Simulation summary

crystal & symmetry & system & functional & remark & result \\
\hline
amorphous oxide with a metal composition of In:Ga:Zn = 2:1:2 & - & Ga atom (bonded to 5 O and 1 H; to 5 O without the defect; 1.78 Å from the defect) at interstitial H (charge -1; as H on metal; nearest metals Zn at 1.6 Å, Ga at 1.8 Å, In at 3.0 Å, Zn at 3.5 Å and In at 3.5 Å) & r2SCAN meta-GGA & not checked against measurements; a learned potential made the glass; usually not the lowest form at this charge; includes a lasting rearrangement of the glass; without the cell's charged background, about 0.2 eV higher per unit of positive charge; with the core hole its sign may differ & initial-state Ga 1s core-level shift (CLS) from the mean Ga binding energy in the defect-free film 0.21 eV; defect-induced initial-state shift in the Ga 1s binding energy of the same atom 0.35 eV \\
initially bare monoclinic HfO2(-111), after replacing 0.8 O per nm² by 2 F each & - & 1.31 nm² cell & r2SCAN+rVV10 & - & ⟨q$_{Bader}$⟩ before modification, surface Hf sites taking up 1 added F 2.69 e; mean QTAIM (Bader) atomic charge of surface Hf in the modified surface, 1 added F attached 2.74 e; mean Hf–O back-bond length before modification, for back bonds that stay intact, surface Hf bonded to 1 of the added F 2.158 Å; mean Hf–O back-bond length after modification, intact back bonds of surface Hf bonded to 1 added F 2.141 Å \\
reaction of F⁻ with the Si(SiH$_3$)$_3$–Cl cluster model of halogen-etched Si that breaks the Si–Cl bond in water & - & microsolvated by 6 extra waters, 1 mol/L etchant, associative route & PBE0-D3(BJ)/SMD//B3LYP-D4 & this method missed its lab check; no saddle was found, so a constrained structure stands in for it & ΔG‡(TS1) vs. separated reactants (Si–F formation, 25 °C) 28.5 kJ mol⁻¹; Gibbs energy of the Si–Cl cleavage transition state (TS2) at 25 °C measured from the reactants at infinite separation 35.4 kJ mol⁻¹ \\
Li2 Pd1 Sb1 & F$\bar{4}$3m & r2SCAN-relaxed structure & PBEsol + Boltzmann transport with a constant relaxation time & the same calculation in r2SCAN missed its lab check on Hall coefficients for a constant mean free path & low-field Hall coefficient R$_0$ at T = 295 K 2.16 ×10⁻¹⁰ m³/C \\